DFT results

r2SCAN+rVV10 run on SiH3Cl adsorbate on a hydroxylated monoclinic ZrO2(-111) surface with a bridging OH coverage of 4.5 per nm², not dissociated, surface concentration 0.75E14 cm-2 (remark: a bond of the surface opens) finished: shortest Cl(adsorbate)-Zr(surface) bond length = 2.82 angstrom, shortest H(adsorbate)-Zr(surface) bond length = 2.10 angstrom, shortest Si(adsorbate)-O(surface) bond length = 1.79 angstrom, min. d(H···Cl), H-bond with surface O-H as the donor = 2.35 angstrom, largest change in Si–Cl bond distance upon adsorption = 0.321 angstrom, largest change in Si–H bond distance upon adsorption = 0.164 angstrom